[r²SCAN] tetragonal BaIr2GaAs (I4mm): absorptive part ε2 of the interband dielectric function averaged from 800 to 2500 nm = 17
[r²SCAN] hexagonal BaCaGa2Si2 (P63/mmc): absorptive part ε2 of the interband dielectric function averaged from 800 to 2500 nm = 9.8
[r²SCAN] Ca2Zn5Ge3 (Ibam): absorptive part ε2 of the interband dielectric function averaged from 800 to 2500 nm = 31
[r²SCAN] monoclinic Hf2NiAs (P21/m): absorptive part ε2 of the interband dielectric function averaged from 800 to 2500 nm = 33
[r²SCAN] tetragonal Y2MgIr4Sn3 (P-4m2): absorptive part ε2 of the interband dielectric function averaged from 800 to 2500 nm = 30
[r2SCAN+rVV10] Th4OsRhTe2 (P2/m): absorptive part ε2 of the interband dielectric function averaged from 800 to 2500 nm = 18
[r²SCAN] monoclinic Ti3Ga2Al (C2/c): absorptive part ε2 of the interband dielectric function averaged from 800 to 2500 nm = 35
[r²SCAN] orthorhombic Sc3TiAs4 (Cmmm): absorptive part ε2 of the interband dielectric function averaged from 800 to 2500 nm = 12
[r²SCAN] rhombohedral AuSb2As (R-3m): absorptive part ε2 of the interband dielectric function averaged from 800 to 2500 nm = 72
[r²SCAN] orthorhombic Ba2PtSn3 (Fmmm): absorptive part ε2 of the interband dielectric function averaged from 800 to 2500 nm = 20
[r²SCAN] tetragonal CaCo4Si6 (I-42m): absorptive part ε2 of the interband dielectric function averaged from 800 to 2500 nm = 11
[r²SCAN] tetragonal Y2NbIr4Ge3 (P-4m2): absorptive part ε2 of the interband dielectric function averaged from 800 to 2500 nm = 25
[r²SCAN] orthorhombic BaIrGa4 (Pmma): absorptive part ε2 of the interband dielectric function averaged from 800 to 2500 nm = 24
[r²SCAN] MgRh6Sb4 (P-6m2): absorptive part ε2 of the interband dielectric function averaged from 800 to 2500 nm = 28
[r²SCAN] Ca3IrSi3 (Cmcm): absorptive part ε2 of the interband dielectric function averaged from 800 to 2500 nm = 14
[r²SCAN] hexagonal IrB3 (P63/mmc): absorptive part ε2 of the interband dielectric function averaged from 800 to 2500 nm = 10
[r²SCAN] tetragonal Sr2AgAu4Ge3 (P-4m2): absorptive part ε2 of the interband dielectric function averaged from 800 to 2500 nm = 26
[r²SCAN] orthorhombic Sc2Ru3Sn (Cmmm): absorptive part ε2 of the interband dielectric function averaged from 800 to 2500 nm = 21
[r²SCAN] orthorhombic BaYPd2In4 (Amm2): absorptive part ε2 of the interband dielectric function averaged from 800 to 2500 nm = 36
[r²SCAN] monoclinic Pt5Au (C2/m): absorptive part ε2 of the interband dielectric function averaged from 800 to 2500 nm = 61
[r²SCAN] trigonal La3In2Ga (P-3m1): absorptive part ε2 of the interband dielectric function averaged from 800 to 2500 nm = 39
[r²SCAN] Ti3GaC (Pmmm): absorptive part ε2 of the interband dielectric function averaged from 800 to 2500 nm = 23
[r²SCAN] orthorhombic ZrRh6Ga5 (Cmmm): absorptive part ε2 of the interband dielectric function averaged from 800 to 2500 nm = 25
[r²SCAN] Fe3N (C2221): absorptive part ε2 of the interband dielectric function averaged from 800 to 2500 nm = 37